DD-r2SCAN gives Lu_Hf in monoclinic HfO₂ [P2₁/c] (lowest-energy structure taken separately for each charge) (remark: not checked against measurements) a minimum principal component of the elastic dipole tensor, charge state -1, Fermi level at the valence band maximum (positive for expansion) of 5.2 eV, an intermediate principal double-force moment of the defect (elastic dipole, positive = expansive), charge -1, Fermi level at the top of the valence band of 6.5 eV and a maximum eigenvalue of the elastic dipole tensor P_ij for q = -1 and E_F = E_VBM (positive = expansive) of 10.9 eV.

r2SCAN with HSE06 band edges gives Zr_Dy in cubic Dy₂O₃ [Ia3̄] (Wyckoff 8a site with 6 O neighbours, mean distance 2.28 Å, under the most favourable growth conditions, Δμ_Zr = -0.18 eV and Δμ_Dy = -1.01 eV relative to the elemental phases) (remark: the guest's 4f shell is frozen; not checked against measurements) a defect formation energy of the +1 charge state for E_F at the valence band edge of -4.35 eV, a defect formation energy of the -1 charge state for E_F at the valence band edge of 5.99 eV and a ΔH_f (E_F = E_VBM + E_g/2) of -1.63 eV.

HSE06 on r2SCAN geometries predicts that an In atom (bonded to 6 O; 3.46 Å from the defect) at interstitial H (charge -1; as a hydroxyl; nearest metals Zn at 2.4 Å, Ga at 2.9 Å, In at 2.9 Å, In at 2.9 Å and In at 3.0 Å) in amorphous InGaZnO_x (In/Ga/Zn molar ratio 2/1/1) (remark: such values missed their lab check, which had only other elements; a learned potential made the glass; it may ionize in a larger cell; metals trap two of the electrons, and in HSE06 such forms are almost never as stable as charge +1) has a C_Q(¹¹⁵In) of 116 MHz.

ωB97X-D3(BJ) predicts that gaseous TaO2⁻ (singlet, anion of: tantalum dioxide) has a ZPVE of 0.136 eV.

optB88-vdW//r2SCAN+rVV10 gives the reaction HfCl4 → HfCl3* + Cl* at a full inhibitor layer of butanethiol (bound by BuSH → C4H9* + S* + ½ H2; 2.7 per nm²) on bare W(110) surface (in-plane cell area 1.48 nm²) (remark: not checked against measurements; the inhibitors move aside, over an unknown barrier) a ΔE_rxn (separated reactants → adsorbed products) of -0.87 eV.

r2SCAN on r2SCAN+rVV10 geometries predicts that one He atom in a-ZrO₂ (in the ring of 4 Zr and 4 O forming one cell's limiting constriction, whose centre lies 0.52 Å from the nearest atom of the undistorted network, shortest contact 2.23 Å for He···O) (remark: not checked against measurements; a learned potential made the glass; bonds of the glass change) has a permeation activation energy E_P (maximum along the most favorable pathway through the glass, measured from the free gas) of 2.02 eV and an overall diffusion barrier along the optimal minimum-energy path (MEP) through the glass, referenced to the lowest-energy site of 1.76 eV.

HSE06 on r2SCAN geometries gives 4H-SiC (space group P6₃mc) with 1.56% of the C atoms replaced by N (7.6×10²⁰ cm⁻³) (neutral dopants periodically arranged on quasi-cubic sites (4 Si neighbors, symmetry 3m), undoped lattice constants from r2SCAN, SOC omitted) (remark: not checked against measurements; another form is close in energy, and other methods may prefer it) a doping-induced valence band edge shift (aligned at the host cores) of -0.026 eV, a fraction of spectral weight preserved at the valence band edge of 97 %, a fraction of the valence band edge state on nitrogen of 0.4 %, a dopant-induced CB edge shift (host-core reference) of -0.101 eV, a retained spectral weight at the conduction band minimum (CBM) of 94 % and a CBM weight on N of 1.9 %.

DFT (r2SCAN) gives a Zn atom (neighbours O at 1.95, 1.95 and 1.98 Å; H at 1.68 Å; nearest metal Ga at 3.15 Å; 1.68 Å from the defect) at interstitial H (charge 0; as H on metal; nearest metals Zn at 1.7 Å, Zn at 1.8 Å, Zn at 3.0 Å, In at 3.6 Å and In at 3.7 Å) in amorphous In-Ga-Zn oxide (In:Ga:Zn = 3:1:2) (remark: a learned potential made the glass; the structure isn't a minimum in HSE06; the isotropic part lacks core polarization; this form is never the stable one in HSE06) an isotropic HFCC of ⁶⁷Zn of 15.5 MHz, a smallest-magnitude principal value of the ⁶⁷Zn hyperfine tensor of 4.0 MHz, an intermediate-magnitude principal value of the ⁶⁷Zn hyperfine tensor of 15.9 MHz and a ⁶⁷Zn hyperfine coupling A_zz (largest-magnitude principal value) of 26.8 MHz.

rev-vdW-DF2 gives the reaction Co(cyclo[CCHCHCHCH])(CO)2* → Co(CO)2* + cyclo[CCHCHCHCH]* on Co/Si-terminated CoSi(100) (remark: this method puts whole depositions too far uphill) a ΔE_rxn (species adsorbed separately) of 0.09 eV.

CCSD(T)//ωB97X-D3(BJ) gives the dipolar dissociation (DD) channel e⁻ + SbF₃ → F⁻ + [SbF₂]⁺ + e⁻ (gas phase) (remark: not checked against measurements) an E_th (thermochemical, 0 K) of 10.30 eV.

HSE06 on r2SCAN geometries predicts that a Ga atom (bonded to 5 O; 3.07 Å from the defect) at interstitial H (charge -1; as H on metal; nearest metals Ga at 1.5 Å, Ga at 1.9 Å, Ga at 3.1 Å, Ga at 3.6 Å and In at 3.8 Å) in amorphous InGaZnO_x (In/Ga/Zn molar ratio 2/3/1) (remark: such values missed their lab check; a learned potential made the glass; usually not the lowest form at this charge; includes a lasting rearrangement of the glass) has a C_Q (e²qQ/h) of ⁷¹Ga of 20.6 MHz.

ωB97X-D3(BJ) gives gaseous SiCl2I⁻ (singlet, anion of: dichloroiodosilyl radical) a net Hirshfeld charge on the Si atom of -0.04 e, a q_Hirshfeld per Cl atom of -0.30 e and a net Hirshfeld charge on the I atom of -0.36 e.

PBE0-D3(BJ)/SMD//B3LYP-D4 with no outer waters gives the formation of [Mg(HO₂)(H₂O)₅]⁺ from [Mg(H₂O)₆]²⁺ and HO₂⁻ with release of H₂O in aqueous solution (ligand, in any protonation state: peroxide) (remark: the same calculation in ωB97M-V/SMD missed its lab check; the method's mean absolute error on like measurements is 8.8 log units) a common logarithm of the equilibrium binding constant at 25 °C of 7.3.

r2SCAN+rVV10 gives the reaction Si-O + HF → Si-F + H-O of one molecule with one Si-O bond in amorphous silicon oxycarbide with 9% C and no H (modelled as Si42C10O64) (at one 1.7 Å bond picked for a low transition state, with the attacked Si bonded to 3 O and 1 C, and the leaving O to 2 Si at an angle of 125° to the bond, in the product) (remark: the glass is a bond-switching model) a Si(attacked)–O(leaving) distance of 3.21 Å, a distance of the molecule's fluorine atom from the attacked silicon atom of 1.60 Å, a distance of the transferred hydrogen atom from the molecule's fluorine atom of 2.35 Å and a distance between the leaving-group oxygen and the transferring hydrogen of 0.97 Å.

harmonic transition-state theory on RPBE//rev-vdW-DF2 predicts that the fragmentation CH₃CH(a) → CH₃(a) + CH(a) on (101̄1)-oriented ε-TaN with nitrogen termination has a base-10 logarithm of the forward reaction rate constant in s⁻¹ at 200 °C of 7.3, a base-10 logarithm of the forward reaction rate constant in s⁻¹ at 300 °C of 8.3, a base-10 logarithm of the forward reaction rate constant in s⁻¹ at 400 °C of 9.1 and a base-10 logarithm of the per-site reverse rate constant in s⁻¹ at 300 °C and unit coverages of 0.5.

rev-vdW-DF2 gives *CH₂NH → *CH₂N + *H over Mo(321) (remark: not checked against measurements) a ΔE_rxn (species adsorbed separately) of -0.86 eV.

DFT (r2SCAN) gives an O atom (bonded to 3 In and 1 Ga; to 3 In without the defect; 2.96 Å from the defect) at an O vacancy holding one H (charge +1; as H on metal; the missing O was bonded to 3 In and 1 Ga; nearest metals In at 2.0 Å, In at 2.2 Å, In at 2.3 Å, Ga at 2.9 Å and In at 3.7 Å) in amorphous InGaO_x (In/Ga = 3/1) (remark: not checked against measurements; a learned potential made the glass; without the cell's charged background, about 0.2 eV higher per unit of positive charge; with the core hole its sign may differ) an O 1s BE shift (initial state only) vs. mean O BE of the defect-free film of 0.37 eV and an initial-state chemical shift of the O 1s XPS binding energy from the same atom's defect-free value of 0.51 eV.

HSE06 on r2SCAN+rVV10 geometries gives planar-constrained hexagonal h-AlN with 16.7% of the cations replaced by Y (wz (0001) in-plane lattice, ε_∥ = +2%, 1 SQS, Al₄₀Y₈N₄₈) (remark: this method missed its lab check) a calculated band gap (counting any defect levels) of 3.17 eV.

DFT (r2SCAN) predicts that an O atom (bonded to 2 Ga and 1 Zn; to 1 In, 2 Ga and 1 Zn without the defect; 2.46 Å from the defect) at an O vacancy (charge 0; the missing O was bonded to 2 Ga and 2 Zn; nearest metals Ga at 1.5 Å, Zn at 1.8 Å, Zn at 1.9 Å, Ga at 2.4 Å and Zn at 3.5 Å) in a-InGaZnO₄ cooled at a rate of 3 × 10¹² K/s (remark: not checked against measurements; a learned potential made the glass; with the core hole its sign may differ) has an O 1s BE shift (initial state only) vs. mean O BE of the defect-free film of -0.04 eV and an initial-state chemical shift of the O 1s XPS binding energy from the same atom's defect-free value of -0.06 eV.

optB88-vdW//rev-vdW-DF2 predicts that the H-elimination step BHN(C(CH₃)(NCH₃))(CH₃)(ad) → BN(C(CH₃)(NCH₃))(CH₃)(ad) + H(ad) on Ir(111) (remark: not checked against measurements) has a ΔE_rxn (species adsorbed separately) of -0.72 eV.

RPBE//rev-vdW-DF2 predicts that the reaction RuO4* → RuO3* + O* on Al-terminated RuAl(100) (remark: the barrier may be too low, as DFT didn't follow the whole path) has a transition-state level on the energy profile, with the gas-phase reactant as zero of -5.51 eV.

r2SCAN+rVV10//rev-vdW-DF2 predicts that BC adsorbed on Al-terminated γ-TiAl(110) (remark: the same calculation in rev-vdW-DF2 missed its lab check; the slab's lower magnetic state isn't used) has a formation energy E_f with respect to gaseous BH₃, CH₄ and H₂ of 0.49 eV.

rev-vdW-DF2 gives free-standing hexagonal BN monolayer with one N atom replaced by OH (remark: such values missed their lab check) a trap level E_t − E_v (2+/0) of -0.86 eV and an ε(+2/0) vs. vacuum of -6.83 eV.

ωB97M-V/SMD//B3LYP-D4 with 12 explicit outer waters gives aqueous [Co(NH3)4(H2O)2]²⁺ (octahedral, quartet) a combined IAO charge of all outer-sphere H2O molecules of 0.27 e.